scheelite-type LuVO4 (I41/a)
functional: DFT (PBEsol)
directional harmonic mean hole mass ⟨1/mh*⟩⁻¹: 2.005 mₑ

(100)-oriented Cl2CuFRb surface (I4/mcm), 14.6 Å thick
functional: DFT-LDA
work function: 6.5 eV

Nb2VN3 (R32), neutral V-on-Nb antisite, 24-atom cell
functional: vdW-DF-cx
density of electronic states g(E) within roughly 0.4 eV on either side of the Fermi level: 0.208 states/eV per atom

ordered MgIn0.5Ga0.5 (P4/mmm)
functional: DFT (r2SCAN)
density of electronic states g(E) within roughly 0.4 eV on either side of the Fermi level: 0.360 states/eV per atom

RuIr3 (I4/mmm), Co substituting for Ru, 1 in 8
functional: HISS
remark: doubtful
total spin magnetic moment of the cell: 2.986 μB

Ir3ZnGa2 (P4/mmm), (110) surface, 8.5 Å film
functional: TM
work function: 5.1 eV

AlPtRuZn (F-43m)
functional: DFT-LDA
density of electronic states g(E) within roughly 0.4 eV on either side of the Fermi level: 0.342 states/eV per atom

CsCl-type CoSi (Pm-3m), indium substitutional on cobalt, 12.5% In doping
functional: r²SCAN-L
density of electronic states g(E) within roughly 0.4 eV on either side of the Fermi level: 0.632 states/eV per atom
spin polarization P close to the Fermi level: -38.69 %
largest single-site spin moment (m_max): 0.423 μB

CuRhSnTi (F-43m), hafnium substitutional on titanium, substitution level 1/8
functional: PET-MAD-S 1.6 (machine-learned potential)
substitution energy: -0.2 eV

(10-10)-oriented K2Mg2O7Si2 surface (P-31m), 8.8 Å thick
functional: hybrid DFT (HSE06)
computed minimum direct band gap: 4.672 eV

(110)-oriented Ga4Rh5Ti surface (P4/mmm), 4.2 Å thick
functional: HSE12s
density of electronic states g(E) within roughly 0.2 eV on either side of the Fermi level: 0.493 states/eV per atom

Bi2CuS4 (C2/m)
functional: MACE-MPA-0 (machine-learned potential)
formation energy: -0.3 eV atom⁻¹